First-principles data

Compound; Space group; System; Theory; Result
Hf2TiSnS8; Pm, no. 6; sheet, 2 layers; PBE+D3(BJ); "avg. NN distance rNN 2.494 angstrom; thickness t measured between outermost atomic centres 8.830 angstrom; average interlayer distance d 5.758 angstrom"
VMoN2; P-3m1; (10-10) surface, 9.6 Å film; r²SCAN; "avg. NN distance rNN 2.033 angstrom; film thickness (nucleus to nucleus) 8.526 angstrom; shortest interatomic distance 1.944 angstrom"
YCd2; P6/mmm, no. 191; (11-20) face, 7.4 Å film; PBE; "avg. NN distance rNN 3.044 angstrom; film thickness (nucleus to nucleus) 5.230 angstrom; shortest interatomic distance 2.916 angstrom"
alpha-CsCl; Pm-3m; (110) surface, 14.4 Å film; PBEsol; "avg. NN distance rNN 3.483 angstrom; film thickness (nucleus to nucleus) 11.41 angstrom; shortest interatomic distance 3.470 angstrom"
BiSbN2F2; C2/c, no. 15; sheet, 2 layers; PBE+D3(BJ); "avg. NN distance rNN 2.096 angstrom; thickness t measured between outermost atomic centres 10.64 angstrom; average interlayer distance d 5.896 angstrom"
CoAl5; -; (001) film, about 13 Å thick ({111} on the underlying cubic axes), with Ga for the outermost Al; PBEsol; "avg. NN distance rNN 2.539 angstrom; thickness t measured between outermost atomic centres 11.66 angstrom; distance from a substituent to the closest unsubstituted atom of the slab 2.838 angstrom"
MoP4; C2/c, no. 15; (001) face, 8.2 Å film; PBE; "avg. NN distance rNN 2.237 angstrom; film thickness (nucleus to nucleus) 6.517 angstrom; shortest interatomic distance 2.202 angstrom"
fluorite-type PtAl2; -; (111) face, 13.6 Å film; PBEsol; "avg. NN distance rNN 2.520 angstrom; film thickness (nucleus to nucleus) 11.39 angstrom; shortest interatomic distance 2.484 angstrom"
NiB; Cmcm; (001) surface, 7.5 Å film; PBE; "avg. NN distance rNN 1.936 angstrom; film thickness (nucleus to nucleus) 5.847 angstrom; shortest interatomic distance 1.781 angstrom"
HfTaO4; P4/mmm; (101) surface, 11.5 Å film; PBEsol; "avg. NN distance rNN 2.087 angstrom; film thickness (nucleus to nucleus) 10.29 angstrom; shortest interatomic distance 2.014 angstrom"
K3P; P63/mmc; (0001) surface, 15.2 Å film; PBE; "avg. NN distance rNN 3.351 angstrom; film thickness (nucleus to nucleus) 13.64 angstrom; shortest interatomic distance 3.313 angstrom"
Nb2CN; R-3m, no. 166; (11-20) face, 7.8 Å film; PBEsol; "avg. NN distance rNN 2.099 angstrom; film thickness (nucleus to nucleus) 6.354 angstrom; shortest interatomic distance 2.073 angstrom"
YAuPb; F-43m, no. 216; (110) face, 4.8 Å film; PBEsol; "avg. NN distance rNN 2.813 angstrom; film thickness (nucleus to nucleus) 2.691 angstrom; shortest interatomic distance 2.733 angstrom"
ordered Sc0.5Al0.5N; P4/mmm, no. 123; (110) face, 4.3 Å film; PBE; "avg. NN distance rNN 2.053 angstrom; film thickness (nucleus to nucleus) 2.272 angstrom; shortest interatomic distance 1.942 angstrom"
ordered Mg0.5Zn0.5Se; R3m, no. 160; (11-20) face, 10.2 Å film; PBEsol; "avg. NN distance rNN 2.442 angstrom; film thickness (nucleus to nucleus) 8.673 angstrom; shortest interatomic distance 2.368 angstrom"
Ti3Cu2Al; Pmmn; (010) surface, 4.2 Å film; LDA; "avg. NN distance rNN 2.529 angstrom; film thickness (nucleus to nucleus) 2.777 angstrom; shortest interatomic distance 2.517 angstrom"
hcp Ni; P63/mmc, no. 194; (10-10) face, 12.9 Å film; PBE; "avg. NN distance rNN 2.452 angstrom; film thickness (nucleus to nucleus) 11.25 angstrom; shortest interatomic distance 2.411 angstrom"
TiGeO4; Cmmm, no. 65; (100) face, 9.6 Å film; PBEsol; "avg. NN distance rNN 1.858 angstrom; film thickness (nucleus to nucleus) 8.787 angstrom; shortest interatomic distance 1.810 angstrom"
IrPd; R-3m, no. 166; (11-20) face, 5.4 Å film; PBEsol; "avg. NN distance rNN 2.554 angstrom; film thickness (nucleus to nucleus) 4.183 angstrom; shortest interatomic distance 2.500 angstrom"
W2Mo3; C2/m; (100) surface, 10.5 Å film; PBEsol; "avg. NN distance rNN 2.649 angstrom; film thickness (nucleus to nucleus) 9.492 angstrom; shortest interatomic distance 2.581 angstrom"
rocksalt InN; Fm-3m, no. 225; (001) face, 7.1 Å film; PBE; "avg. NN distance rNN 2.334 angstrom; film thickness (nucleus to nucleus) 4.670 angstrom; shortest interatomic distance 2.334 angstrom"
BeZnSnGeP4; I-4; (100) surface, 8.1 Å film; PBEsol; "avg. NN distance rNN 2.277 angstrom; film thickness (nucleus to nucleus) 7.839 angstrom; shortest interatomic distance 2.174 angstrom"
ordered Al0.75In0.25; I4/mmm, no. 139; (100) face, 4.2 Å film; PBE; "avg. NN distance rNN 2.901 angstrom; film thickness (nucleus to nucleus) 3.877 angstrom; shortest interatomic distance 2.761 angstrom"
Ni2GaSb; Pmn21, no. 31; (100) face, 5.5 Å film; PBEsol; "avg. NN distance rNN 2.399 angstrom; film thickness (nucleus to nucleus) 4.037 angstrom; shortest interatomic distance 2.358 angstrom"
hexagonal WO3; P6/mmm, no. 191; (11-20) face, 8.6 Å film; PBEsol; "avg. NN distance rNN 1.910 angstrom; film thickness (nucleus to nucleus) 6.902 angstrom; shortest interatomic distance 1.845 angstrom"
TiWRuCu; P4mm; (110) surface, 4.4 Å film; PBEsol; "avg. NN distance rNN 2.551 angstrom; film thickness (nucleus to nucleus) 3.092 angstrom; shortest interatomic distance 2.529 angstrom"
SnGe2Te3; Cm, no. 8; (010) face, 8.6 Å film; PBE; "avg. NN distance rNN 2.867 angstrom; film thickness (nucleus to nucleus) 6.724 angstrom; shortest interatomic distance 2.783 angstrom"
face-centered cubic Hf; -; (110) face, 4.7 Å film; PBEsol; "avg. NN distance rNN 2.943 angstrom; film thickness (nucleus to nucleus) 2.880 angstrom; shortest interatomic distance 2.880 angstrom"
IrCoNiSi6; Imm2, no. 44; (100) face, 3.8 Å film; PBEsol; "avg. NN distance rNN 2.298 angstrom; film thickness (nucleus to nucleus) 2.025 angstrom; shortest interatomic distance 2.282 angstrom"
Ir3Rh; C2/m, no. 12; (010) face, 5.4 Å film; PBEsol; "avg. NN distance rNN 2.543 angstrom; film thickness (nucleus to nucleus) 3.991 angstrom; shortest interatomic distance 2.524 angstrom"
Ge2Sb2Te5; Cm; (010) surface, 12.0 Å film; r²SCAN; "avg. NN distance rNN 2.776 angstrom; film thickness (nucleus to nucleus) 9.683 angstrom; shortest interatomic distance 2.715 angstrom"
antifluorite Na2Se; Fm-3m; (110) surface, 9.7 Å film; r²SCAN; "avg. NN distance rNN 2.868 angstrom; film thickness (nucleus to nucleus) 7.037 angstrom; shortest interatomic distance 2.849 angstrom"